Simulation summary

Crystal  Space group  System  Method  Remark  Result
MgCdHg2S4  Cm  -  MGGAC  -  reciprocal of the direction-averaged inverse hole effective mass 0.389 m_0
Ga3BP4  Pmm2  -  r2SCAN  -  reciprocal of the direction-averaged inverse hole effective mass 0.241 m_0
NaLiBe2As2  P-3m1  -  PBEsol  -  reciprocal of the direction-averaged inverse hole effective mass 0.351 m_0; GH 36.55 GPa; isotropic Young's modulus in the Voigt–Reuss–Hill (VRH) scheme 87.54 GPa; elastic stiffness coefficient c11 174.9 GPa; elastic stiffness coefficient c12 41.48 GPa
NaLi2LaP2  P-3m1  -  MGGAC  -  reciprocal of the direction-averaged inverse hole effective mass 0.530 m_0
Cd5STeSe3  P1  -  PBEsol  -  reciprocal of the direction-averaged inverse hole effective mass 0.175 m_0; highest Γ-point phonon frequency of the simulation cell 263.2 1/cm; Cd5STe4–Cd5SSe4 mixing energy (I-4 endmembers as reference) 4.269 meV per atom
Rb3KI4  Cmmm  -  PBEsol  -  reciprocal of the direction-averaged inverse hole effective mass 1.034 m_0; GH 5.46 GPa; isotropic Young's modulus in the Voigt–Reuss–Hill (VRH) scheme 14.11 GPa; Hill-averaged Poisson ratio 0.292; speed of sound (longitudinal, polycrystalline) 2.293 km/s
Na2AcLuS4  P2/m  -  rMS-RPBEl  -  reciprocal of the direction-averaged inverse hole effective mass 0.729 m_0
MgIn2SnAs4  I-42m  -  PBEsol+D3(BJ)  doubtful: the gap is so narrow that the bands may be inverted  reciprocal of the direction-averaged inverse hole effective mass 0.068 m_0
Sn6As5P  Cm  -  r2SCAN+rVV10  doubtful: the gap is so narrow that the bands may be inverted  reciprocal of the direction-averaged inverse hole effective mass 0.164 m_0
YScAl2N4  P2/m  -  SCAN  -  reciprocal of the direction-averaged inverse hole effective mass 0.470 m_0
La5LiS8  I-4  -  TASK  doubtful  reciprocal of the direction-averaged inverse hole effective mass 1.025 m_0
Ba2Cd4P2SbAs  I4mm  -  mTASK  -  reciprocal of the direction-averaged inverse hole effective mass 0.407 m_0
BaGa2PbO6  R-3  -  mTASK  doubtful  reciprocal of the direction-averaged inverse hole effective mass 1.984 m_0
BeCd2ZnTe4  R3m  -  SG4  -  reciprocal of the direction-averaged inverse hole effective mass 0.217 m_0
LiLuTe2  P3m1  -  PBEsol  -  reciprocal of the direction-averaged inverse hole effective mass 0.294 m_0; GH 8.72 GPa; isotropic Young's modulus in the Voigt–Reuss–Hill (VRH) scheme 24.00 GPa; elastic stiffness coefficient c11 64.69 GPa; elastic stiffness coefficient c12 20.51 GPa
cesium hexachloroniobate(V) (CsNbCl6)  R-3  -  PBEsol  doubtful: two programs disagree under PBEsol  reciprocal of the direction-averaged inverse hole effective mass 2.317 m_0; speed of sound (longitudinal, polycrystalline) 2.385 km/s; transverse sound velocity vt of the polycrystalline aggregate 1.330 km/s; Debye temperature (elastic) 144.6 K
Cs2SrCl4  I4/mmm  -  r2SCAN  -  reciprocal of the direction-averaged inverse hole effective mass 3.374 m_0
LaScAg2F8  I4/mmm  -  LDA  doubtful  reciprocal of the direction-averaged inverse hole effective mass 8.158 m_0
ordered AlAs0.25P0.75  Amm2  -  HLE17  -  reciprocal of the direction-averaged inverse hole effective mass 0.422 m_0
Rb2I2BrCl  P-1  2 + 2 superlattice  r2SCAN+D3(BJ)  -  reciprocal of the direction-averaged inverse hole effective mass 2.369 m_0
CsRb2InBrCl3  Pm  -  PBEsol  doubtful  reciprocal of the direction-averaged inverse hole effective mass 2.052 m_0
AgAuCaGeTe4  I-4  -  r2SCAN  -  reciprocal of the direction-averaged inverse hole effective mass 0.284 m_0
Ba2AgO2F  R-3m  -  HSE06  doubtful  reciprocal of the direction-averaged inverse hole effective mass 2.494 m_0
magnesium polonide (MgPo)  F-43m  -  OFR2  -  reciprocal of the direction-averaged inverse hole effective mass 0.279 m_0